Crystal & Case & Method & Remark & Change in zero-point energy from the adsorbed reactant to the transition state [eV] & Zero-point energy correction to the TS energy with respect to the isolated reactants [eV] & Zero-point correction ΔE_ZPE to the adsorption energy of the co-adsorbed reactant pair [eV] & ΔZPE of reaction (isolated reactants to isolated products) [eV] \\
\hline
α-cristobalite SiO2(101) with 4.9 NH2 per nm² & etch step (*O)3SiF + HF(g) + NH3(g) → (*O)2SiF2 + *OH + NH3(g) (HF breaking the Si-O back bond, with NH3 as the proton's relay), 1.63 nm² cell & r²SCAN+rVV10 & the surface is metastable, as it has a lower form & 0.02 & 0.18 & 0.16 & 0.10 \\